With r²SCAN+rVV10, we obtain for Cmcm SrSn(010)/P6/mmm ThIr₅(11-21) a work of separation of 2.40 J/m², a shortest distance across of 2.70 Å and a contact potential of -2.38 eV.